compound & symmetry & system & method & remark & result & experiment \\
\hline
(11$\bar{3}$)-oriented Sr$_{2}$InSbO$_{6}$ surface & P2$_{1}$/c & - & r2SCAN & - & surface energy σ 1.4 J m-2 & - \\
RbSbTeSe & P1 & - & r²SCAN+rVV10 & - & magnetization M 0.0 μ_B/atom & - \\
Ba$_{4}$SrTiNb$_{2}$O$_{12}$ & R$\bar{3}$m & - & r2SCAN & - & density 5.91 g/cm³; formation energy with respect to competing phases 15 meV/atom; cohesive energy per atom 6.30 eV atom⁻¹ & - \\
WMoO$_{6}$ & P$\bar{1}$ & - & r²SCAN+U & - & density 5.79 g/cm³; formation energy with respect to competing phases 9 meV/atom & - \\
(101)-oriented C54-titanium disilicide surface & - & - & r2SCAN & - & electron work function 5.0 eV & TiSi2 (Fddd): work function = 3.95 eV \\
Zr$_{3}$C$_{2}$Bi & P6$_{3}$/mmc & - & r2SCAN & - & formation enthalpy -0.9 eV atom⁻¹ & - \\
Cu7AgP16 & P1 & - & r2SCAN & - & magnetization M 0.0 μ_B/atom & - \\
Y$_{5}$As$_{3}$ & P6$_{3}$/mcm & - & r2SCAN & the magnetic order is undecided & magnetization M 0.0 μ_B/atom & - \\
ε1-Cu3Ge & Pmmn & (001) surface & r2SCAN & - & electron work function 4.6 eV & Cu3Ge (ε1 (orthorhombic), Pmmn): work function = 4.47 eV (film, epitaxial on c-plane sapphire, twinned, average over surface, KPFM) \\
V$_{2}$FeNiGe$_{2}$ & P$\bar{4}$m2 & - & r2SCAN & - & formation enthalpy -0.3 eV atom⁻¹ & - \\
Hf2Pt2InAs & I-42d & - & HSE06 & - & theoretical E$_{g}$ 1.2 eV & - \\
Pt$_{5}$Te$_{6}$ & R$\bar{3}$m & - & r²SCAN+D4 & - & average volume per atom 24 Å³/atom & - \\